hexagonal cadmium selenide, strained +4.5% in shear between [0001] and [11-20]
functional: hybrid DFT (HSE06)
calculated energy gap: 1.46 eV
experiment: unstrained CdSe (α, P63mc): band gap 1.74 eV (298 K)

ZrHg2Sb (I-4m2), -2.4% biaxial strain parallel to (001)
functional: DFT (r2SCAN)
strain along the (001) plane normal: 2.302 %